First-principles data

* bare RuAl(110), surface Ru atom (bonded to 6 Al and 4 Ru, and to Cl of the adsorbate; level with the adsorbate-free surface's top heavy atom; one of 3 alike) beside reacted WCl5 (split into Cl3W (on Al and Ru) and 2 × Cl (on Al and Ru)), coverage 1.00 per nm²: RPBE ΔSCF on r2SCAN+rVV10 geometries (remark: its lab check passed, but had no case like this; its calibration, in a metal, may not carry over; other products may be lower) core-level Ru 3d5/2 binding energy (from the Fermi level, calibrated to one measured line) 278.68 eV
* H-passivated Si(100)-2×1 with each dimer atom bonded to one H, reaction Mo(MeCp)(CO)2(NO) → Mo(MeCp)(CO)(NO)* + CO (Mo(MeCp)(CO)2(NO) = dicarbonyl(methylcyclopentadienyl)(nitrosyl)molybdenum), supercell area 1.18 nm², p_gas = 10 Pa: transition-state theory on rev-vdW-DF2//r2SCAN+rVV10 (remark: this method missed its lab check on sticking probabilities) Arrhenius activation energy of the reaction from the adsorbed state (250 °C) 1.47 eV, log10 of the rate constant of the reaction from the adsorbed state in s⁻¹ (250 °C) -1.4, log10 of the reverse rate constant in s⁻¹ (250 °C) 4.5, log10 of the reaction probability per collision (250 °C) -15.1
* amorphous In-Ga-Zn oxide (In:Ga:Zn = 3:1:1), O atom (bonded to 2 In, 1 Ga and 1 Zn at 1.85 to 2.23 Å), defect-free, quenched sample 2: LAK on r2SCAN geometries (remark: such values missed their lab check; a learned potential made the glass) quadrupole coupling C_Q of ¹⁷O 2.76 MHz
* bare Ru(0001) surface, surface Ru atom (bonded to 9 Ru, and to Zn of the adsorbate; level with the adsorbate-free surface's top heavy atom; one of 3 alike) beside reacted ZnMe2 (split into CH3Zn (on Ru) and CH3 (on Ru)), adsorbed at a surface density of 0.99 × 10¹⁴ per cm²: r2SCAN+rVV10 (remark: other products may be lower) shortest bond length Ru-Ru 2.58 Å, longest bond length Ru-Ru 2.73 Å, bond length Ru-Zn (to the adsorbate) 2.68 Å
* β-silicon carbide, Na replacing C, defect charge +3, Na in a relaxed off-site position, scattering by free carriers excluded: HSE06 (partly with r2SCAN force constants) + T-matrix and Boltzmann transport (remark: the same calculation in r2SCAN missed its lab check on dopants that give free carriers; the defect's scattering is probably a little low; from a small supercell, whose images affect the defect strongly; rough, as an atom is too loosely held to be harmonic) threshold defect concentration (lowering the lattice thermal conductivity at 300 K by 10%) 5e+17 cm⁻³, threshold defect concentration (lowering the lattice thermal conductivity at 300 K by 50%) 2.2e+19 cm⁻³
* Si–C bond scission in Si(OSiH3)3–CH3 (low-k SiCOH cluster model) by HF together with H3O⁺ in water, microsolvated by 3 additional H2O, c(preassociated etchant) = 1 mol/L, associative path: ωB97M-V/SMD//B3LYP-D4 (remark: this method missed its lab check) Gibbs energy of the reactant complex relative to the separated reactants (25 °C) 35.8 kJ/mol, Gibbs energy of the first transition state relative to the separated reactants (Si-F forms and H transfer, 25 °C) 89.6 kJ/mol, Gibbs energy of the intermediate relative to the separated reactants (adduct, 25 °C) 79.9 kJ/mol, Gibbs energy of the second transition state relative to the separated reactants (Si-C breaks and H transfer, 25 °C) 174.1 kJ/mol, Gibbs energy of the product complex relative to the separated reactants (25 °C) -76.2 kJ/mol
* α-cristobalite SiO2(101) with a single-silanol density of 4.9 nm⁻², band of the antisymmetric Ru-C stretch of CH bonded to two C and Ru (mixed with the skeletal bend at CH bonded to two C and Ru; one mode per cell) at the reacting site after the step O-H* + Ru(EtCp)(dmpd) → O-Ru(EtCp)* + Hdmpd (dmpd = 2,4-dimethylpentadienyl), A_cell = 1.6 nm²: rev-vdW-DF2 (remark: such values missed their lab check in r2SCAN+rVV10; the product may have lower forms) harmonic wavenumber 476 cm-1
* C DB backed by three Si atoms near the interface of SiO2 with the polar faces of 4H-SiC, interface model 3, 0.8 Å into the 4H-SiC from interface 2, the C face, (000-1), of 4H-SiC against SiO2, total charge 0, reaction: C-H → bare C + H in a nearby bond: HISS (remark: one path at one site in one model; the bonds that change differ from those named; the same calculation in HSE06 missed its lab check) forward barrier 3.95 eV, reverse barrier 0.47 eV, reaction energy (final less initial state) 3.48 eV
* gas-phase dissociative electron attachment e⁻ + AgCl(CNMe) → Ag(CNMe) + Cl⁻, CNMe: methyl isocyanide: r2SCAN-D4//ωB97X-D3(BJ) (remark: not checked against measurements) thermochemical threshold energy at 0 K 1.02 eV
* YNi2B2 in C2/c, r2SCAN structure, axes b < c < a: LAK product ρλ of resistivity and mean free path (constant mean free path, from the conductivity's mean over directions) 15.9 ×10⁻¹⁶ Ω m²
* amorphous In-Ga-Zn oxide (In:Ga:Zn = 2:3:1), O atom (bonded to 3 Ga; 3.17 Å from the defect) at an O vacancy (charge 0; the missing O was bonded to 1 In, 1 Ga and 1 Zn; nearest metals Ga at 1.4 Å, Zn at 2.0 Å, In at 2.0 Å, In at 3.3 Å and Zn at 3.4 Å): r²SCAN (remark: such values missed their lab check; a learned potential made the glass) quadrupole coupling C_Q of ¹⁷O 5.09 MHz, field-gradient asymmetry η 0.31
* the gas-phase dissociation TaBr2 → TaBr + Br: ωB97M-V//ωB97X-D3(BJ) (remark: not checked against measurements; includes a large, rough spin-orbit shift; a ground state's spin is unsure) bond dissociation energy at 0 K 4.20 eV
* loss of F⁻ from WFCl4 on gas-phase electron attachment to leave neutral WCl4: r2SCAN-D4//ωB97X-D3(BJ) (remark: not checked against measurements) thermochemical threshold energy at 0 K 1.21 eV
* amorphous phase of InGaZnO4 (3 K/ps quench), O atom (neighbours Zn at 2.10 Å (which has 4 O), In at 2.15 Å (6 O), In at 2.18 Å (6 O), In at 2.32 Å (6 O); 2.55 Å from the defect) at interstitial H (charge -1; as H on metal; nearest metals Zn at 1.8 Å, In at 2.0 Å, Zn at 2.1 Å, Ga at 3.1 Å and Ga at 3.4 Å): r²SCAN (remark: not checked against measurements; a learned potential made the glass; usually not the lowest form at this charge; includes a lasting rearrangement of the glass; without the cell's charged background, about 0.2 eV higher per unit of positive charge; with the core hole its sign may differ) initial-state O 1s binding-energy shift (relative to its element's mean in the defect-free film) -0.44 eV, initial-state O 1s binding-energy shift (relative to the same atom without the defect) -0.59 eV
* clean Cu(110) surface after uptake of 8.4 Br atoms/nm², removal of one surface atom as Cu(g), A = 0.72 nm² per surface cell: r2SCAN+rVV10 (remark: not checked against measurements; an upper bound) removal energy (at the easiest site found, with any ligands taken from the surface) 4.21 eV
* Cu2O(100) with 5.6 bridging OH per nm² (a model of copper's native oxide), inhibitor layer of ethanol (bound by EtOH + OH* → C2H5O* + H2O), 1.43 nm² cell: r2SCAN+rVV10 (remark: this method missed its lab check on layers' densities and losses) reaction energy per added molecule (from 4.2 to 4.9 per nm²) -0.18 eV, reaction energy per added molecule (from 4.9 to 5.6 per nm²) -0.21 eV